When the etch step (*NH)SiF3 + H2O(g) → *NH2 + SiF3(OH)(g) (H2O breaking the last Si-N back bond) on α-cristobalite SiO2(101) surface with 4.9 single silanols/nm² (1.63 nm² surface cell) is calculated with HSE06-D3(BJ)//r2SCAN+rVV10, the calculated gap of the thin slab with its surface states (before the step) is 7.10 eV, the highest occupied level of the slab (before the step, relative to vacuum) is -8.65 eV, the lowest unoccupied level of the slab (before the step, relative to vacuum) is -1.55 eV, the calculated gap of the thin slab with its surface states (after the step, with any gaseous product gone) is 6.16 eV, the highest occupied level of the slab (after the step, with any gaseous product gone, relative to vacuum) is -7.46 eV and the lowest unoccupied level of the slab (after the step, with any gaseous product gone, relative to vacuum) is -1.30 eV.
When the etch step (*N)2SiF2 + HF(g) + H2O(g) → (*N)SiF3 + *NH + H2O(g) (HF breaking the Si-N back bond, with H2O as the proton's relay; once the site has reacted with 1 HF) on amorphous Si3N4 with surface concentrations [F] = 4.3 nm⁻² and [NH] = 4.3 nm⁻² (at the silicon atom that originally has 1.58 and 1.58 Å Si-F bonds and 1.72 and 1.74 Å Si-N bonds, losing the 1.72 Å bond, 1.16 nm² per cell) is calculated with HSE06-D3(BJ)//r2SCAN+rVV10 (remark: its edge-sharing tetrahedra may be unusually reactive; one patch of a glass that a learned potential made; one site of one small amorphous model; the surface is metastable, as it has a lower form), the calculated gap of the thin slab with its surface states (after the step, with any gaseous product gone) is 5.07 eV, the highest occupied level of the slab (after the step, with any gaseous product gone, relative to vacuum) is -6.73 eV and the lowest unoccupied level of the slab (after the step, with any gaseous product gone, relative to vacuum) is -1.66 eV.
When the etch step (*O)(*Si)(*SiF)SiF + HF(g) → (*O)(*SiF)SiF2 + *SiH (HF breaking the Si-Si back bond; O inserted in one of its back bonds) on Si(100)-(2×1):F with one F per dimer atom (1.18 nm² surface cell) is calculated with HSE06-D3(BJ)//r2SCAN+rVV10 (remark: its k-points omit Γ, so the gap may be too wide), the calculated gap of the thin slab with its surface states (before the step) is 2.10 eV, the highest occupied level of the slab (before the step, relative to vacuum) is -7.22 eV, the lowest unoccupied level of the slab (before the step, relative to vacuum) is -5.11 eV, the calculated gap of the thin slab with its surface states (at the transition state) is 2.01 eV and the calculated gap of the thin slab with its surface states (with the products adsorbed) is 2.13 eV.